Simulation summary

Within rev-vdW-DF2, CuO (Cmce) (+1.2% biaxial strain in the (001) plane) is found to have an average DOS within approximately ±0.2 eV of the Fermi level of 0.757 states/eV per atom, an energy difference ΔE with respect to the unstrained lattice of 1.717 meV/atom and a direction-averaged in-plane stress σ_ip (positive for tension) of 2.110 GPa.